First-principles data

α-quartz SiO2 (P3221, No. 154), scandium replacing silicon (ScSi), charge +1, spin 1, about C1 symmetry, nucleus: Si with 4 O at 1.59 to 1.67 Å, 3.96 Å from the atom with the most spin; r²SCAN on HSE06 geometries (remark: a lower, rearranged state exists; the isotropic part lacks core polarization); ²⁹Si isotropic hyperfine coupling constant 17.6 MHz; A_dip(²⁹Si) (A∥ = A_iso + 2A_dip) -0.49 MHz
bare monoclinic WO3(001), ordered monolayer of the sulfonic acid C18H38O3S (R-SO3H → RSO3* + H*, R = octadecyl, H* on a surface anion), 3.69 molecules per nm², 2 per cell; rev-vdW-DF2 (remark: this kind of calculation missed its lab check; such changes were mostly too negative); change in work function after coating, taken as the vacuum-level step with band bending neglected -0.01 eV
beta-Si3N4 (P63/m), C on N's site next to a vacancy of N, charge +1, spin 1/2, on the N site with 3 Si at a mean 1.74 Å and the N site with 3 Si at a mean 1.74 Å, about C1 symmetry, nucleus: C with 3 Si at 1.82 to 1.85 Å, part of the defect and with the most spin; PBEsol on HSE06 geometries (remark: this charge is never the stable one); carbon-13 contact hyperfine coupling 49.7 MHz; axial component b of the carbon-13 hyperfine tensor (A∥ = a + 2b) 59.4 MHz; integrated spin magnetization in the atom's Voronoi volume 0.696 electrons
4H-SiC(11-20):H, reaction CH3(g) + H* → CH4(g) (abstraction by a radical) at a surface Si atom, cell cross-section 1.07 nm² parallel to the surface; transition-state theory on HSE06-D3(BJ)//r²SCAN+rVV10 (remark: r2SCAN+rVV10 missed its lab check on barriers); log rate (base 10, s⁻¹ per free site) with the gas at 1 Torr as the initial state, at 1100 °C 4.0; log rate (base 10, s⁻¹ per free site) with the gas at 1 Torr as the initial state, at 1350 °C 4.1; log rate (base 10, s⁻¹ per free site) with the gas at 1 Torr as the initial state, at 1600 °C 4.2
Si(001)-(2×1):H surface, apart from the reacting sites, reaction SnH4(g) → SnH3* + H* (dissociative adsorption) at the two atoms of one dimer (bare Ge and bare Ge), cell cross-section 2.36 nm² parallel to the surface; transition-state theory on ωB97M-V//r²SCAN+rVV10 (remark: r2SCAN+rVV10 missed its lab check on barriers); log₁₀ of the first-order rate constant for reaction from the adsorbed state, in s⁻¹, at 800 °C 11.1; log₁₀ of the first-order rate constant for reaction from the adsorbed state, in s⁻¹, at 1000 °C 11.3
H/Si(100)-(2×1) with H-Si-Si-H dimers, etch step (*Si)2(*SiH)SiF + HF(g) + H2O(g) → (*Si)2SiF2 + *SiH2 + H2O(g) (HF breaking the Si-Si dimer bond, with H2O as the proton's relay; biaxially strained by +2%), computational cell spanning 1.23 nm² in the surface plane; rev-vdW-DF2//r²SCAN+rVV10 (remark: not checked against measurements); energy change on co-adsorbing the two unreacted molecules (negative means bound) -0.77 eV; energy of reaction for infinitely separated reactants and products -1.48 eV; energy of the adsorbed products relative to the separated reactants -1.69 eV; desorption energy E_des of the volatile product 0.21 eV
amorphous In-Ga-Zn oxide (In:Ga:Zn = 5:1:3), In atom (bonded to 4 O; to 5 O without the defect; 1.93 Å from the defect) at an O vacancy (charge 0; the missing O was bonded to 3 In and 1 Zn; nearest metals In at 1.7 Å, In at 1.9 Å, Zn at 2.2 Å, In at 2.7 Å and In at 3.5 Å); r2SCAN (remark: not checked against measurements; a learned potential made the glass; with the core hole its sign may differ); ΔE_B(In 1s, initial state) with respect to the pristine-film In average 0.62 eV; defect-induced initial-state shift in the In 1s binding energy of the same atom 0.47 eV
thermal ALD of Ru on Ru(10-15) from Ru(Me-amd)2(CO)2, then H2, doses: 10 Pa for 2 s then 100 Pa for 10 s, with 5 s purges, Me-amd: N,N'-dimethylacetamidinate; a mean-field microkinetic model on r²SCAN+rVV10//rev-vdW-DF2 (worse than guessing on published processes) (remark: this model missed its lab check; every site acts as a step edge in the model; the precursor already loosens a ligand as it lands; the model has no sink for the precursor's carbon, so any that stays limits growth; self-limited growth, with solid C favoured); net Ru growth per cycle at 200 °C 1.3 atoms/nm²; net Ru growth per cycle at 300 °C 2.4 atoms/nm²; net Ru growth per cycle at 400 °C 1.5 atoms/nm²